First-principles data

Compound & Space group & Case & Functional & Remark & Result \\
\hline
CsCl-type ruthenium monosilicide & Pm$\bar{3}$m, no. 221 & Ag substitutional on Ru, 1 of 16 replaced & hybrid DFT (HSE06) & - & N(E) within ~0.4 eV of E$_F$ 0.200 states/eV per atom \\
SnPdTi$_6$ & Pm$\bar{3}$, no. 200 & neutral vacancy on the Ti sublattice, 32 atoms/cell & DFT-PBEsol & - & N(E) within ~0.4 eV of E$_F$ 1.280 states/eV per atom \\
ZrSbSe & C2/m, no. 12 & - & HISS & - & N(E) within ~0.4 eV of E$_F$ 0.159 states/eV per atom \\
RhIr$_4$ & R$\bar{3}$m, no. 166 & neutral Rh-on-Ir antisite (next to 9 Ir and 3 Rh), 35 atoms/cell & DFT-PBEsol & - & N(E) within ~0.4 eV of E$_F$ 1.023 states/eV per atom \\
Ca$_8$PN$_4$ & F$\bar{4}$3m, no. 216 & C substitutional on N, 25% C-doped & DFT (r2SCAN) & doubtful: the average over energy may be far from the value at the Fermi level itself, and can even change the other way & N(E) within ~0.4 eV of E$_F$ 0.560 states/eV per atom \\
Heusler Co$_2$FeGe & Fm$\bar{3}$m, no. 225 & In substitutional on Ge, 1 of 8 replaced & DFT-PBEsol & - & N(E) within ~0.4 eV of E$_F$ 1.052 states/eV per atom; spin polarization around the Fermi energy -63.76 %; cell spin magnetic moment 43.52 Bohr magnetons; largest local magnetic moment (spin contribution) 2.841 Bohr magnetons \\
Ru$_4$TiGe$_3$ & I4/mmm, no. 139 & Mn substitutional on Ti, 1 of 4 replaced & DFT (r2SCAN) & - & N(E) within ~0.4 eV of E$_F$ 0.228 states/eV per atom; spin polarization around the Fermi energy 21.39 %; cell spin magnetic moment 3.683 Bohr magnetons; largest local magnetic moment (spin contribution) 3.744 Bohr magnetons \\
Sn$_5$Rh$_3$Y$_2$ & Cmc2$_1$, no. 36 & Cd substitutional on Sn (site 2 of 5), 5% Cd-doped & r2SCAN+D3(BJ) & - & N(E) within ~0.4 eV of E$_F$ 0.420 states/eV per atom \\
PtLaGe$_2$ & P2$_1$/m, no. 11 & - & HSEsol & - & N(E) within ~0.4 eV of E$_F$ 0.316 states/eV per atom \\
PdSr$_3$Ba & Pm$\bar{3}$m, no. 221 & Cs substitutional on Ba, 1 of 8 replaced & DFT-PBEsol & - & N(E) within ~0.4 eV of E$_F$ 0.871 states/eV per atom \\
ScTeS & Cmcm, no. 63 & Cl substitutional on Te, 1 of 12 replaced & TM & - & N(E) within ~0.4 eV of E$_F$ 0.303 states/eV per atom \\
Zr$_2$Y$_2$N$_3$ & P$\bar{1}$, no. 2 & neutral Zr-on-Y antisite, 35 atoms/cell & hybrid DFT (HSE06) & - & N(E) within ~0.4 eV of E$_F$ 0.291 states/eV per atom \\
FeNi2W & P4/mmm & - & r2SCAN+rVV10 & - & N(E) within ~0.4 eV of E$_F$ 0.741 states/eV per atom \\
enargite-type Cu$_3$SbS$_4$ & - & Hf substitutional on Sb, 1 of 4 replaced & r2SCAN+SOC & - & N(E) within ~0.4 eV of E$_F$ 0.347 states/eV per atom \\
HfTiV8Si6 & C2 & - & GAM & - & N(E) within ~0.4 eV of E$_F$ 0.828 states/eV per atom \\
Zr$_5$C$_3$Sn$_2$ & P$\bar{1}$, no. 2 & neutral vacancy on the Zr sublattice (site 2 of 3), 30 atoms/cell & HISS & - & N(E) within ~0.4 eV of E$_F$ 0.274 states/eV per atom \\